{"formula": "GaZn2Ti3", "sg": "P4/mmm, tetragonal", "case": "biaxial ε∥ = -1.5%, (001) plane", "xc": "r²SCAN", "unit-cell edge length a [angstrom]": 2.771, "c [angstrom]": 11.77, "mass per unit volume [g/cm^3]": 6.319, "nearest-neighbor distance averaged over all atoms [angstrom]": 2.769, "shortest bond length from Ti to its first coordination sphere [angstrom]": 2.767, "distance from Ti to its farthest first-shell neighbor [angstrom]": 2.781}
{"formula": "Au3RhHf2", "sg": "P4mm, tetragonal", "case": "-0.5% uniaxial deformation along [110]", "xc": "r²SCAN", "V/N [Å³/atom]": 17.7}
{"formula": "AgNb8", "sg": "I4/mmm, tetragonal", "xc": "WC", "DOS within ~0.2 eV of EF [states/eV per atom]": 0.985}
{"formula": "Ni2IrRuSi8", "sg": "P4/mmm, tetragonal", "xc": "r²SCAN", "formation enthalpy [eV per atom]": -0.41}
{"formula": "BeMg3TeS3", "sg": "R3m", "xc": "GGA-PBEsol", "compression modulus [GPa]": 58}
{"formula": "CdP4", "sg": "P21/c", "measured": "band gap 1.0 eV (monoclinic)", "xc": "GGA-PBEsol", "theoretical min. direct gap [eV]": 0.382}
{"formula": "CaNi2Al", "sg": "R-3m", "case": "on the lattice of CaNi2Ga", "xc": "GGA-PBEsol", "bulk resistivity at room temperature [μΩ cm]": 10.5}
{"formula": "ZrHfPb2O6", "sg": "Imm2, orthorhombic", "xc": "GGA-PBEsol", "lowest ω_opt(Γ) (< 0 if imaginary) [1/cm]": -34.15, "mean high-frequency relative permittivity": 5.894, "n∞ (orientational average)": 2.428}
{"formula": "Cr2W2V7Ta", "sg": "I4mm, tetragonal", "xc": "GGA-PBEsol", "DOS within ~0.4 eV of EF [states/eV per atom]": 1.179, "highest zone-center phonon frequency of the computed cell [1/cm]": 295.9, "ΔE_mix vs. P4/mmm Ta4WCr and P4/mmm V4WCr [meV/atom]": 13.96}
{"formula": "MgCo2P2", "sg": "I4/mmm", "xc": "SevenNet-l3i5 (machine-learned potential)", "lowest ω_opt(Γ) (< 0 if imaginary) [1/cm]": 138.4}
{"formula": "TiMo2", "sg": "Fd-3m", "xc": "HSE06", "formation enthalpy [eV per atom]": 0.01}
{"formula": "LiInS2", "sg": "I41/amd", "measured": "LiInS2 (Pna21): refractive index 2.1841 (single crystal, at 650 nm, least principal value, as-grown)", "xc": "GGA-PBEsol", "lowest ω_opt(Γ) (< 0 if imaginary) [1/cm]": 61.52, "mean high-frequency relative permittivity": 7.943, "n∞ (orientational average)": 2.818}
{"formula": "ZnNb5", "sg": "P-62m, hexagonal", "xc": "r2SCAN+SOC", "formation enthalpy [eV per atom]": 0.21}
{"formula": "KNa2TlBrCl3", "sg": "Pm", "case": "+3% biaxial strain in the (001) plane, other dimensions held", "xc": "HSE06", "theoretical bandgap energy [eV]": 4.63}
{"formula": "SrRuTeO6", "sg": "P312", "case": "-2.4% uniaxial strain along [0001]", "xc": "r²SCAN", "magnetization M [μB/atom]": 0.22}
{"formula": "ordered BaS0.5Te0.5", "sg": "R-3m, rhombohedral", "xc": "r²SCAN", "V/N [Å³/atom]": 38.2}